## free-standing (110) slab of tetragonal (P42/nmc) ZrO<sub>2</sub> with 6 cation layers, indexed on a 3.6 × 3.6 × 5.2 Å cell, with 1 × (3 O replaced by 2 N) on each face per 26 Å² cell
HSE06 on r2SCAN+rVV10 geometries results
remark: not checked against measurements; it may have no barrier to the lower form; only metastable; the k-mesh can miss a band edge
ionisation potential referenced to the higher of the two faces' vacuum levels: 7.35 eV
IE (lower-E<sub>vac</sub> face): 5.50 eV
E<sub>EA</sub> on the high-vacuum-level side of the film: 4.17 eV
electron affinity relative to the lower of the film's two vacuum levels: 2.33 eV
computed energy band gap (counting any surface states): 3.18 eV

## antipolar Pbca Hf<sub>0.5</sub>Zr<sub>0.5</sub>O<sub>2</sub> (201) slab in vacuum (5 cation layers), indexed on a 10.0 × 5.2 × 5.1 Å cell, Hf and Zr in alternate planes, bare
one-shot HSE06 on r2SCAN+rVV10 orbitals and geometries results
remark: this method missed its lab check; it may have no barrier to the lower form; only metastable; the k-mesh can miss a band edge
ionisation potential from the bulk valence band maximum at the higher-vacuum-level face: 7.83 eV
ionization energy (IE) from the bulk VBM to the lower of the two faces' vacuum levels: 7.50 eV